Computed values

With RPBE//r2SCAN+rVV10, we obtain for the reaction O-H* + PO(OMe)3 → O-PO(OMe)2* + MeOH (first ligand exchange) on α-cristobalite SiO2(101) surface with a single-silanol density of 4.9 nm⁻² (surface supercell of 1.63 nm²) (remark: r2SCAN+rVV10 missed its lab check on barriers) an energy barrier measured from the adsorbed state of 2.07 eV, an E_TS − E(separated reactants) of 1.85 eV and a ΔE‡_rev (adsorbed products) of 1.76 eV.
With r2SCAN+rVV10, we obtain for the reaction H2O(g) → OH* + H* (dissociative adsorption) at two top atoms that surface each other across a trough (bare Si and bare Si) on H/Si(110) surface, H-covered everywhere but the reaction site (surface supercell of 1.25 nm²) a zero-point vibrational contribution to ΔE_ads in the pre-reaction state of 0.03 eV and a difference in zero-point energy between the product and the separated reactants (product minus reactants) of 0.01 eV.
With HSE06 on r2SCAN geometries, we obtain for an O atom (bonded to 1 In and 3 Zn at 1.92 to 2.29 Å) (the lower in coupling of 2 such) in amorphous mixed oxide of indium, gallium and zinc in the atomic proportions 1:1:2 (quenched structure 6, no defects) (remark: such values missed their lab check; a learned potential made the glass; the sign means little, as η is near 1) a ¹⁷O quadrupolar coupling constant C_Q of 2.13 MHz.
With HSE06, we obtain for N on O's site in amorphous In-Ga-Zn oxide (In:Ga:Zn = 4:2:3) (at an O site originally bonded to Zn at 2.08 Å, In at 2.11 Å, In at 2.18 Å, In at 2.21 Å) (remark: a learned potential made the glass; not checked against measurements, and a related check on crystals missed; one site in one model) a reaction energy for filling the oxygen vacancy with ½N2 (charge state 0 → -1, Fermi level at the CBM, negative if favorable) of 0.69 eV and a reaction energy for filling the oxygen vacancy with ½N2 (charge state +2 → -1, Fermi level at the CBM, negative if favorable) of 0.85 eV.
Calculations on the reaction C2H5O* → C2H4 + O* + H* at a full inhibitor layer of ethanol (bound by EtOH + OH* → C2H5O* + H2O; 3.4 per nm²) on amorphous WO3 with 4.1 OH per nm² (a model of tungsten's native oxide) (1.46 nm² cell) with transition-state theory on optB88-vdW//r2SCAN+rVV10 (remark: r2SCAN+rVV10 missed its lab check on layers' densities and losses; a lower path may exist; may be too low, as electrons probably enter the slab's coarsely sampled conduction band; one patch of a glass that a learned potential made; the loss may only thin the layer; with estimated vibrations) yield a log₁₀ of the net reaction rate per surface site (s⁻¹) at 150 °C, side reactions ignored of -4.8, a log₁₀ of the net reaction rate per surface site (s⁻¹) at 250 °C, side reactions ignored of -1.4, a log₁₀ of the net reaction rate per surface site (s⁻¹) at 350 °C, side reactions ignored of 1.0 and a log₁₀ of the net reaction rate per surface site (s⁻¹) at 450 °C, side reactions ignored of 2.7.
Calculations on gaseous As(tBu)Cl2⁺ (doublet, cation of: (tert-butyl)dichloroarsine) with ωB97X-D3(BJ) yield a central atom–ligand distance d(As–C) of 2.094 Å, a central atom–ligand distance d(As–Cl) of 2.093 Å, an angle subtended at As by C and Cl of 108 deg and a Cl–As–Cl valence angle of 104 deg.
With PBEsol on HSE06 geometries, we obtain for the H–P complex (H_{i}–P_{N}) in wurtzite GaN (charge 0, spin 1/2, about Cs symmetry, nucleus: N with 4 Ga at 1.94 to 1.96 Å, 4.93 Å from the atom with the most spin) (remark: this charge is never the stable one) an a_iso(¹⁴N) of 15.6 MHz, a ¹⁴N anisotropic hyperfine constant b (A∥ = a + 2b) of 1.87 MHz, a C_Q(¹⁴N) of 0.34 MHz and an atomic spin population (Voronoi partitioning) of 0.042 electrons.
Calculations on a single Cu adatom on Mo(110) with Ru in a quarter of its top layer with transition-state theory on RPBE with r2SCAN+rVV10's prefactor (remark: not checked against measurements; the added element's arrangement is assumed) yield a hopping rate per path in the easiest direction at 25 °C of 2.3e+07 s⁻¹, a hopping rate per path in the easiest direction at 100 °C of 2.2e+08 s⁻¹, a hopping rate per path in the easiest direction at 250 °C of 2.9e+09 s⁻¹ and a hopping rate per path in the easiest direction at 400 °C of 1.2e+10 s⁻¹.
Calculations on a Sr substitutional on Sn in rutile SnO2 with HSE06 yield an upper limit of the stable charge-state range of 2 e and a lowest stable charge state of -2 e.
Calculations on the gas-phase ReCl5 + AlH3 ligand-exchange product complex before dissociation into ReHCl4 and AlH2Cl (spin triplet) with ωB97X-D3(BJ) yield a relative entropy at 298 K and 1 bar (vs. separated reactants) of -133.7 J/(mol K), a Re–Al distance for the extra bond between the two reactants of 2.87 Å, an order of the additional rhenium-aluminum bond between the two reacting species from Mayer analysis of 0.27, a Re–H distance for the extra bond between the two reactants of 1.71 Å, an order of the additional rhenium-hydrogen bond between the two reacting species from Mayer analysis of 0.62 and a Cl–Al distance for the extra bond between the two reactants of 2.21 Å.
Calculations on fluorite-type Ga2Au (geometry optimized at the r²SCAN level) with r2SCAN with spin–orbit coupling yield a ballistic conductance per unit area across the (001) plane of 0.650 ×10¹⁵ S/m², a ballistic conductance per unit area across the (110) plane of 0.661 ×10¹⁵ S/m² and a ballistic conductance per unit area across the (111) plane of 0.689 ×10¹⁵ S/m².
Calculations on the gas-phase dissociative ionization e⁻ + ZnMe(O2CH) → ZnMe + O2CH⁺ (rearranged) + 2 e⁻ with PBE0-D3(BJ)//ωB97X-D3(BJ) (remark: not checked against measurements) yield a minimum energy thermochemically required for the reaction at 0 K of 12.07 eV.
With scalar-relativistic MP2, we obtain for the Mo–Ir pair (neutral atoms, isolated) (lowest state identified, atoms colliding head-on, vs. initial relative kinetic energy) (remark: not checked against measurements; lacks spin-orbit coupling, which matters here; far from CCSD(T), as second order isn't enough) a minimum approach distance at an energy of 1 eV of 1.641 Å, a minimum approach distance at an energy of 3 eV of 1.603 Å and a minimum approach distance at an energy of 10 eV of 1.514 Å.
With rev-vdW-DF2, we obtain for HfI3* → HfI2* + I* on Si-terminated HfSi(210) (b < c < a) (remark: this method puts whole depositions too far uphill) a reaction energy with each species adsorbed separately of 0.57 eV.
With r2SCAN+rVV10//rev-vdW-DF2, we obtain for the SiH4/CoSi(100) adsorption system (Co/Si-terminated, 20.5 Co/nm² preadsorbed) (A = 1.17 nm²) (remark: the same calculation in rev-vdW-DF2 missed its lab check on clean surfaces; the energy of spin polarization is rev-vdW-DF2's; it may split as it lands; the slab's lower magnetic state isn't used) a chemisorption or physisorption energy (negative if bound) of -2.18 eV.
Calculations on a single Ni adatom on suspended single-layer 1H-MoS2 containing one S vacancy in its upper face, at 4% biaxial tension (adatom binding site reached from the lower side) with r2SCAN+rVV10 (remark: this method missed its lab check) yield a Δz from the sheet mid-plane (positive upward) of -2.43 Å.
Calculations on tetragonal-phase HfO2 with space group P42/nmc (lattice-matched to the polar phase's (101) plane under +2% biaxial strain, in its own preferred orientation by energy) with r2SCAN+rVV10 (remark: the tetragonal cell is distorted, and is tetragonal only on average) yield an effective coordination of Hf atoms of 6.4, a d_mean(Hf), bond length of 2.127 Å, an effective coordination of O atoms of 3.3 and a d_mean(O), bond length of 2.132 Å.
With B2GP-PLYP-D3(BJ)//ωB97X-D3(BJ), we obtain for the gas-phase dissociative ionization e⁻ + MnMe(CO)3 → MnMe(CO)2⁺ + CO + 2 e⁻ (remark: not checked against measurements; a ground state's spin is unsure) a minimum energy thermochemically required for the reaction at 0 K of 8.06 eV.
Calculations on NiTaP (space group #62) (relaxed using the r2SCAN functional, b the shortest axis and c the longest) with HSE06 + Boltzmann transport with a constant mean free path (remark: not checked against measurements) yield a transverse orbital magnetoresistance ratio averaged over three axes for field times mean free path of 100 T nm of 7.8 %, a transverse orbital magnetoresistance ratio averaged over three axes for field times mean free path of 1000 T nm of 210 %, an orbital Δρ_∥/ρ_0 averaged over three axes at Bℓ = 100 T·nm of 4.2 % and an orbital Δρ_∥/ρ_0 averaged over three axes at Bℓ = 1000 T·nm of 45 %.
With optB88-vdW//rev-vdW-DF2, we obtain for AlH(dmap) adsorbed on Al/Ni-terminated NiAl(110) (dmap: 1-dimethylamino-2-propoxide) (remark: the same calculation in rev-vdW-DF2 missed its lab check) a formation energy referenced to solid Al and gas-phase CH4, H2O, NH3 and H2 of 1.32 eV.
With r2SCAN+rVV10, we obtain for an individual S atom on the (111) surface of Pt (remark: this method missed its lab check on barriers; the program warned about an electronic state) an activation energy for adatom hopping along the easiest direction of 0.764 eV.
Calculations on a random distribution of scandium vacancies in ScSi (space group #63) (concentration 12% on the scandium sublattice, 6.2 per 100 sites overall) with PBEsol yield a typical Sc–Sc NN distance of 3.27 Å, a typical shortest Sc–Si distance for each Sc atom of 2.73 Å and a typical Si–Si NN distance of 2.39 Å.
With r2SCAN+rVV10, we obtain for Y adatom on freestanding N-doped divacancy graphene with 4 N atoms substituted at the vacancy edge (remark: this method missed its lab check) a maximum binding energy over all sites, relative to the free atom (positive = bound) of 8.57 eV, a saddle-point energy for passing through, measured from the free-atom limit of -6.14 eV, an E_f at the lowest-energy site (μ_Y = bulk Y) of -4.24 eV, an energy of the penetration transition state referenced to bulk Y of -1.81 eV, a ΔE_min (ref. adatom on pristine sheet) of -6.83 eV and an energy at the top of the pass-through path measured from the adatom state on the pristine monolayer of -4.39 eV.
With r2SCAN+rVV10, we obtain for Ce:Hf0.5Zr0.5O2 in the non-polar Pbcn phase, 6.25% Ce on cation sites (coherent with the (001) plane of the polar phase at -3% biaxial strain, in its own most stable orientation, one SQS supercell (Hf15Zr15Ce2O64)) a V/N_cation of 36.30 Å3 and a mean biaxial stress (tension positive) of -6.7 GPa.